First-principles data

| formula | case | functional | remark | ¹⁷O NMR quadrupolar coupling parameter C_Q [MHz] | quadrupole asymmetry parameter η |
|---|---|---|---|---|---|
| a-InGaZnO4 (cooling rate 3 K/ps) | O atom (bonded to 3 In and 1 Ga; 3.26 Å from the defect) at interstitial H (charge +1; as a hydroxyl; nearest metals Zn at 2.3 Å, In at 2.7 Å, In at 2.7 Å, In at 2.8 Å and Zn at 3.0 Å) | r²SCAN | such values missed their lab check; a learned potential made the glass | -2.97 | 0.27 |